Calculated properties

Calculations on the rubidium beryllium phosphide RbBeP (P6$_{3}$/mmc) with HSE yield a bulk modulus of 46 GPa.